## interstitial O near the Al2O3/As-terminated In0.5Ga0.5As(001) interface, 3.1 Å into the In0.5Ga0.5As from interface 1, the upper As-terminated (001) face of In0.5Ga0.5As against Al2O3, bonded to 1 As + 1 Ga at charge 0, bonded to 1 Al + 1 Ga at charge -2
DFT-HSE06 results
remark: one site in one model; its depth differs with its charge; this method missed its lab check
isotropic 75As hyperfine splitting constant of the atom bearing the most spin density, in the -1 charge state: 126.4 MHz